DFT results

Task: estimate the r²SCAN with HSE06 band edges result for Be replacing Al in cubic ordered In0.25Al0.75P (P-43m) (ordered alloy) (remark: this method missed its lab check).
Answer: most positive thermodynamically stable charge state 0.00 e and q_min (lowest stable charge state) -1 e

Task: estimate the hybrid DFT (HSE06) result for the Al–C complex (Al(Zr)–C(O)) in ordered Hf0.5Zr0.5O2 (Pc) (polar orthorhombic phase, Hf and Zr in alternate (001) planes, charge 0, spin 1/2, on the O site with 1 Hf and 2 Zr at a mean 2.11 Å, about C1 symmetry, nucleus: Hf with 7 O at 2.09 to 2.24 Å, 3.11 Å from the atom with the most spin) (remark: the isotropic part lacks core polarization).
Answer: ¹⁷⁷Hf HFC principal value Aii (lowest in magnitude) 20.0 MHz, ¹⁷⁷Hf principal hyperfine coupling constant (middle by magnitude) 20.2 MHz and principal component of A(¹⁷⁷Hf) with the largest absolute value 23.9 MHz

Q: What does r²SCAN+rVV10 on r²SCAN geometries give for the recoil ejection of H2O from the surface of GaN(0001) surface with OH on 75 % of the outermost Ga atoms and H2O on the remaining 25 % (1.05 nm² cell, 0 K, initial velocity along the outward normal given to the whole H2O unit, which is anchored by 1 O-Ga bond and whose O sits 0.52 Å below the top atom) (remark: not checked against measurements)?
A: The single-point removal energy of neutral H2O with no geometry optimization is 2.83 eV.

Task: estimate the DFT (r2SCAN) result for P_Si near the interface of SiO2 with the polar (0001) and (000-1) faces of 4H-SiC (2.3 Å into the amorphous SiO2 from interface 2, the C face, (000-1), of 4H-SiC against SiO2, at a site bonded to 1 C + 3 O, Fermi level at the VBM of 4H-SiC, against black P and Si) (remark: one site in one model; its depth differs with its charge; not checked against measurements).
Answer: defect formation energy in charge state +1 0.84 eV

Q: What does DFT (r2SCAN) give for migration of the Zn interstitial in hexagonal HfB2 (P6/mmm) (remark: not checked against measurements)?
A: The relative energy of the true interstitial configuration, referenced to the most stable configuration with the atom on a host site is 3.33 eV.

Q: What does DFT (r2SCAN) give for an O atom (bonded to 1 In and 2 Ga; 2.75 Å from the defect) at interstitial H (charge -1; as a hydroxyl; nearest metals Ga at 2.3 Å, Zn at 2.4 Å, Zn at 2.5 Å, Zn at 2.6 Å and In at 2.6 Å) in amorphous InGaZnO4 generated with a cooling rate of 3 K/ps (remark: not checked against measurements; a learned potential made the glass; it may ionize in a larger cell; metals trap two of the electrons, and in HSE06 such forms are almost never as stable as charge +1; without the cell's charged background, about 0.2 eV higher per unit of positive charge; with the core hole its sign may differ)?
A: The initial-state chemical shift of the O 1s binding energy from its mean in the defect-free film is 0.05 eV and the O 1s binding energy shift in the initial-state approximation, relative to the same atom without the defect is -0.42 eV.

Task: estimate the DFT (r2SCAN) result for an H atom (of a hydroxyl; nearest O at 0.991 and 1.83 Å; its O has Ga at 1.89 Å (which has 4 O), Ga at 1.90 Å (4 O)) at interstitial H (charge +1; as a hydroxyl; nearest metals Ga at 2.4 Å, Ga at 2.5 Å, Ga at 2.7 Å, Ga at 3.1 Å and Ga at 3.4 Å) in amorphous Ga-Zn oxide (Ga:Zn = 5:1) (remark: such values missed their lab check, which had only other elements; a learned potential made the glass; includes a lasting rearrangement of the glass).
Answer: C_Q(²H) 0.220 MHz and EFG asymmetry parameter η 0.08

Task: estimate the PBEsol on HSE06 geometries result for the C–vacancy complex (C(P)–V(P)) in InP (charge +1, spin 1/2, about Cs symmetry, nucleus: C with 4 In at 2.17 to 2.26 Å, part of the defect, 6.62 Å from the atom with the most spin) (remark: this charge is never the stable one).
Answer: carbon-13 contact hyperfine coupling 0.95 MHz, axial component b of the carbon-13 hyperfine tensor (A∥ = a + 2b) 0.63 MHz and integrated spin magnetization in the atom's Voronoi volume 0.006 electrons

Task: estimate the hybrid DFT (HSE06) result for the C–F complex (C(i)–F(i)) in 4H-SiC (ground-state structure at each charge state q) (remark: the spin is unsure; not checked against measurements).
Answer: lowest diagonal component of the elastic dipole tensor in its principal axes, for charge state -1 and a Fermi level at the valence band edge (positive if it swells the crystal) 17.2 eV, intermediate principal component of the defect elastic dipole in charge state -1, Fermi energy at the valence-band maximum, positive for a defect that expands the host 24.2 eV and largest elastic dipole eigenvalue at charge -1, Fermi energy at the valence-band maximum (positive if the lattice expands) 33.9 eV

Q: What does r²SCAN+rVV10 give for the band of the symmetric C-H stretch of CH2 bonded to C and Ru (one mode per cell) at the reacting site after the step Pt(MeCp)Me3 → C9H15Pt* + H* (Pt(MeCp)Me3 dissociates at a C-H bond of the ring's methyl) on pristine Ru(0001) (1.0 nm² surface cell) (remark: such values missed their lab check in r2SCAN+rVV10; the product may have lower forms)?
A: The harmonic vibrational wavenumber ν̃ is 3042 cm⁻¹, the anharmonic wavenumber ν̃_anh (Morse approximation) is 2909 cm⁻¹ and the harmonic vibrational frequency upon H-to-D isotopic substitution is 2208 cm⁻¹.

Task: estimate the ωB97M-V//ωB97X-D3(BJ) result for gaseous LaCl2(NiPr2) (name: dichloro(diisopropylamido)lanthanum).
Answer: energy of the relaxed cation relative to the cation at the neutral geometry -0.60 eV and anion energy change on optimisation from the neutral molecule's geometry -0.41 eV

Q: What does ωB97M-V//ωB97X-D3(BJ) give for the gas-phase dissociation Sc(SMe)3⁻ → Sc(SMe)2 + SMe⁻ (remark: not checked against measurements)?
A: The E_diss at 0 K is 3.14 eV.